DFT results

## triclinic Ba₁₅CrSn₈Te₂₄ (No. 1)
HSEsol results
remark: the magnetic order is undecided
largest atomic moment: 3.80 μB
magnetisation: 0.02 T

## Sr2Cu9Al (Cmmm), (001) surface
r2SCAN meta-GGA results
remark: on the SrCu2 side of (001), with the saddle 0.08 eV below the gas
barrier to splitting gaseous H2O in r2SCAN: 0.00 eV